Crystal; Space group; Case; Theory; Remark; Result
K3AuGe4; Pmmn, #59; -; WC; doubtful: it includes the strain energy of another functional's geometry; ΔEf -0.26 eV per atom
Zr2CN; R-3m, #166; neutral carbon-site vacancy, simulation box of 28 atoms; PBE; -; N(E) within ~0.4 eV of EF 0.268 states/eV per atom
InSc5N5Sb; P3m1, #156; magnesium substituting for scandium (site 5 of 5), 1 out of 15; PBE; doubtful: it includes the strain energy of another functional's geometry; substitution energy 2.57 eV
Ag; Fm-3m, #225; neutral single vacancy, simulation box of 27 atoms; r2SCAN; -; "mean radial shift ⟨Δr⟩ of the defect's first neighbours (negative if inward) -0.035 Å; largest host-atom relaxation distance 0.035 Å"
SnSi2Ge3; I-4m2; (100) surface, 4.0 Å film, hydrogen-capped; PBE; doubtful: it includes the strain energy of another functional's geometry; surface formation energy with respect to the bulk and H2 molecules 0.152 J m-2
bcc Fe; -; (001) face, 18.4 Å thick layer; LDA; -; "N(E) within ~0.2 eV of EF 1.234 states/eV per atom; spin polarisation of the electronic states near the Fermi level 8.20 %; largest local magnetic moment (spin contribution) 2.828 μB"
GeFe2O4; I41/amd; -; PBEsol; -; "cell parameter a 5.898 Å; unit-cell parameter c 8.344 Å"
YScInN3; Imm2, #44; (010) face, 7.0 Å thick layer; PET-OMat-S (machine-learned potential); -; surface energy γ 0.88 J m-2
Mo6SnS8; R-3, #148; neutral sulfur-site vacancy (3-fold site), simulation box of 30 atoms; PBE; doubtful: the average over energy may be far from the value at the Fermi level itself, and can even change the other way; N(E) within ~0.4 eV of EF 0.499 states/eV per atom
CoNiTi2O6; R3, #146; -; r2SCAN; "not the ground state; doubtful: it includes the strain energy of another functional's geometry"; alloy formation enthalpy from the R-3 parent compounds CoTiO3 and NiTiO3 -0.219 meV/atom
HfPtS2Te2; Pm, #6; chlorine substituting for sulfur (next to 1 Hf and 2 Pt), 1 out of 8; rev-vdW-DF2; -; "cell parameter a 6.175 Å; b 3.753 Å; unit-cell parameter c 6.351 Å; mean dopant–neighbour distance over the 3 closest atoms 2.818 Å; ΔV/V (per-atom volumes) 2.168 %"
ordered Ta0.8Nb0.2N; P-6m2, #187; neutral nitrogen-site vacancy (site 3 of 3), 40-site supercell, all Δμ = 0 relative to the elemental phases; PBEsol; -; defect formation enthalpy ΔHf 5.11 eV
orthorhombic KNbO3; -; neutral niobium-site vacancy, simulation box of 30 atoms; PBEsol; doubtful: it relaxed to a cell whose proportions differ from the given one's by over 8%; "total magnetization of the cell 1 μB; largest local magnetic moment (spin contribution) 0.301 μB"
strontiofluorite (SrF2); -; (110) face, 6.1 Å thick layer; PBE; doubtful; calculated Eg^dir 5.809 eV
YCBr; C2/m, #12; 2D sheet, 1-layer-thick film; vdW-DF-cx; -; cleavage energy Ecl 0.25 J m-2
CrAsSe4; P2/m, #10; -; rev-vdW-DF2; -; "cell parameter a 5.487 Å; b 3.590 Å; unit-cell parameter c 6.491 Å; density 5.752 g cm⁻³; average nearest-neighbor distance 2.492 Å; β (conventional cell) 91.55 °"
MoCrTe4; P-6m2; neutral Cr vacancy, 24-atom cell, from the pure elements; rev-vdW-DF2; -; defect formation enthalpy ΔHf 0.94 eV
RuCu2Al6; P-3m1; neutral Al-on-Cu antisite, 36-atom cell; PBEsol; -; N(E) within ~0.4 eV of EF 0.349 states/eV per atom
SiO2; -; (110) film, about 12 Å thick; PBE; -; ionization potential (IP) 8.03 eV
Pb2GeSi9C12; P3m1, #156; -; PW91; doubtful: it includes the strain energy of another functional's geometry; ΔEf 0.17 eV per atom
La4InSnGe4; P4/m, #83; neutral lanthanum-site vacancy, 30-site supercell, all Δμ = 0 relative to the elemental phases; optB88-vdW; doubtful: it includes the strain energy of another functional's geometry; defect formation enthalpy ΔHf 3.19 eV
InGaAl2O6; Cm; -; mBJ; -; directionally averaged hole effective mass (harmonic mean) 3.106 m_0
rock-salt HfN; Fm-3m; neutral N vacancy, 32-atom cell, Hf-rich; PET-OMAD-S (machine-learned potential); -; defect formation enthalpy ΔHf -0.62 eV
GaInO3; Cm, #8; -; PBE; -; In–neighbour distance averaged over the 4 closest atoms 2.109 Å